O2-lithium cobalt oxide(11-20) surface, d_slab = 5.6 Å
functional: PBEsol
vacuum work function: 4.58 eV
measured: LiCoO2 (R-3m): work function 4.36 eV (p-type)

ZrTaSnSe4S2, sheet
functional: LDA
vacuum work function: 5.72 eV

epsilon-tantalum nitride(10-10) surface [P-62m, no. 189], d_slab = 10.6 Å
functional: PBE
vacuum work function: 3.83 eV
measured: TaN (phase not stated): work function 4.3 eV (film, approximate, gate metal)

TiMoRe₂(110) surface [Fm-3m, no. 225], d_slab = 11.0 Å
functional: r2SCAN+SOC
vacuum work function: 4.77 eV

RuCoSi₂(001) surface [P2₁, no. 4], d_slab = 13.7 Å
functional: PBEsol
vacuum work function: 4.60 eV

CuO, (101) film, about 8 Å thick, with Se for the outermost O
functional: LDA
vacuum work function: 5.03 eV

CSi₃(11-20) surface [P3m1, no. 156], d_slab = 5.1 Å
functional: r²SCAN
vacuum work function: 5.32 eV

Y₃I₂Cl, nanosheet
functional: HSE06
vacuum work function: 4.37 eV

NiCu [P-6m2], (11-20) surface, 4.9 Å film
functional: LDA
vacuum work function: 4.94 eV

NbHfSe₂Te₂ [P2/m, no. 10], nanosheet, 1 ML
functional: PBEsol
vacuum work function: 4.79 eV

iridium (Ir), (001) slab, d_slab = 13.4 Å
functional: LDA
vacuum work function: 5.65 eV
measured: work function 5.67 eV (fcc, single crystal, (001) face)

ZrWGe₂Si₂(010) surface [Amm2, no. 38], d_slab = 9.5 Å
functional: PBE
vacuum work function: 3.90 eV

AuCu3-type LaBi₃(111) surface, d_slab = 8.7 Å
functional: vdW-DF2
vacuum work function: 3.98 eV

Ti₉Se₂(010) surface [Pbam, no. 55], d_slab = 7.7 Å
functional: LDA
vacuum work function: 3.62 eV

AuCu₃(11-20) surface [R-3m, no. 166], d_slab = 6.7 Å
functional: PBE
remark: doubtful: the k-mesh, or the interpolation on it, may be too coarse
vacuum work function: 4.26 eV

titanium monoboride (TiB) [Pnma, no. 62], (001) slab, d_slab = 6.8 Å
functional: r²SCAN
vacuum work function: 3.68 eV

BiSb3Te6, I substituting for Te (site 5 of 6) in a sheet, 1 in 12
functional: PBE+D3
remark: doubtful
vacuum work function: 3.99 eV

titanium monosilicide (TiSi), (100) slab, thickness ≈ 7 Å, Hf substituted for the outermost Ti
functional: PBEsol
vacuum work function: 3.72 eV

AgCuIn₄(100) surface [I422, no. 97], d_slab = 6.9 Å
functional: vdW-DF-cx
vacuum work function: 3.93 eV

zinc (Zn), (0001) slab, thickness ≈ 7 Å, Ga substituted for the outermost Zn
functional: PBEsol+SOC
vacuum work function: 3.79 eV

MoSeTe [P3m1], sheet, 4 layers
functional: rVV10
remark: doubtful
vacuum work function: 4.22 eV

TiNiGe(010) surface [Pnma, no. 62], d_slab = 7.5 Å
functional: PBEsol
vacuum work function: 4.22 eV

PtNiGeSi(010) surface [Pmc2₁, no. 26], d_slab = 12.0 Å
functional: revPBE
vacuum work function: 4.42 eV

Te, (0001) film, about 14 Å thick, with S for the outermost Te
functional: r²SCAN
vacuum work function: 5.48 eV